DFT results

Task: estimate the HSE06 result for Ce on the La site (CeLa) in tetragonal La2MgSi2 (P4/mbm) (1 in 12) (remark: doubtful: the reference from which the result counts may be unsound).
Answer: energy of substitution -0.59 eV

Task: estimate the PBEsol result for Hf on the Ta site (HfTa) (site 2 of 3) in trigonal C2TaZr (P3m1) (1 in 9).
Answer: energy of substitution -0.69 eV

Q: What does PET-OMAD-S (machine-learned potential) give for Zn on the Cu site (ZnCu) in tetragonal CuRh2Zr (P4/mmm) (1 in 8)?
A: The energy of substitution is -0.53 eV.

Q: What does PBEsol give for Cd on the In site (CdIn) in monoclinic In2Mg5Zn (C2/m) (1 in 8)?
A: The energy of substitution is 0.03 eV.